First-principles data

| compound | space group | method | result |
|---|---|---|---|
| SrLaAgTe$_{3}$ | C2/m, no. 12 | r2SCAN+rVV10 | b-axis hole effective mass 0.22 m_0; hole effective mass along c 0.83 m_0; effective mass of holes normal to the (100) plane 8.5 m_0 |
| AcB$_{2}$O$_{4}$Br | P-1, no. 2 | DFT (r2SCAN) | effective hole mass at 9 degrees from the direction perpendicular to the a–c plane 0.66 m_0; m$_{h}$* along a 6.5 m_0 |
| Ca(O2)Br | C2/m | DFT (r2SCAN) | hole effective mass along c 0.79 m_0; b-axis hole effective mass 37 m_0 |
| CaLaMgAl2Si3O12(OH) | P21/m | DFT (r2SCAN) | b-axis hole effective mass 7.2 m_0; m$_{h}$* (12° from a) 23 m_0 |